{"compound": "TaNiAu2", "space_group": "P4mm", "method": "r²SCAN", "hyperbolic bandwidth [eV]": 0.00, "average interband ε₂ between 800 and 2500 nm": 45}
{"compound": "tetragonal Ba2PdCu3Ge4", "space_group": "P-4m2", "method": "r²SCAN", "hyperbolic bandwidth [eV]": 0.00, "average interband ε₂ between 800 and 2500 nm": 31}
{"compound": "monoclinic PdRhTe4", "space_group": "P2/m", "method": "r2SCAN+rVV10", "hyperbolic bandwidth [eV]": 0.00, "average interband ε₂ between 800 and 2500 nm": 38}
{"compound": "Mg5CuZn4", "space_group": "P4/mmm", "method": "r²SCAN", "hyperbolic bandwidth [eV]": 0.00, "average interband ε₂ between 800 and 2500 nm": 57}
{"compound": "orthorhombic NiRhAl2", "space_group": "Pmma", "method": "r²SCAN", "hyperbolic bandwidth [eV]": 0.00, "average interband ε₂ between 800 and 2500 nm": 30}
{"compound": "tetragonal BaIn2As", "space_group": "P4mm", "method": "r2SCAN+rVV10", "hyperbolic bandwidth [eV]": 0.34, "average interband ε₂ between 800 and 2500 nm": 9.3}
{"compound": "monoclinic Y3Au4Al2", "space_group": "C2/m", "method": "r²SCAN", "hyperbolic bandwidth [eV]": 0.00, "average interband ε₂ between 800 and 2500 nm": 37}
{"compound": "monoclinic Bi4As3S", "space_group": "Pm", "method": "r2SCAN+rVV10", "hyperbolic bandwidth [eV]": 0.03, "average interband ε₂ between 800 and 2500 nm": 40}
{"compound": "Ca2Pt4InGe3", "space_group": "P-4m2", "method": "r²SCAN", "hyperbolic bandwidth [eV]": 0.00, "average interband ε₂ between 800 and 2500 nm": 40}
{"compound": "tetragonal Sr2Pt4Sn3Bi", "space_group": "P-4m2", "method": "r²SCAN", "hyperbolic bandwidth [eV]": 0.00, "average interband ε₂ between 800 and 2500 nm": 38}
{"compound": "monoclinic InSn", "space_group": "P21/m", "method": "r²SCAN", "hyperbolic bandwidth [eV]": 0.00, "average interband ε₂ between 800 and 2500 nm": 53}
{"compound": "orthorhombic YRu2AlC", "space_group": "Cmcm", "method": "r²SCAN", "hyperbolic bandwidth [eV]": 0.00, "average interband ε₂ between 800 and 2500 nm": 34}
{"compound": "monoclinic YAg2SnS4", "space_group": "P2/m", "method": "r²SCAN", "hyperbolic bandwidth [eV]": 0.21, "average interband ε₂ between 800 and 2500 nm": 0.78}
{"compound": "tetragonal CaLa2Mg5", "space_group": "I4/mmm", "method": "r²SCAN", "hyperbolic bandwidth [eV]": 0.00, "average interband ε₂ between 800 and 2500 nm": 41}
{"compound": "tetragonal Y2Pd3AuSi4", "space_group": "P-4m2", "method": "r²SCAN", "hyperbolic bandwidth [eV]": 0.00, "average interband ε₂ between 800 and 2500 nm": 24}
{"compound": "tetragonal Ba2MgPt4Sn3", "space_group": "P-4m2", "method": "r²SCAN", "hyperbolic bandwidth [eV]": 0.00, "average interband ε₂ between 800 and 2500 nm": 31}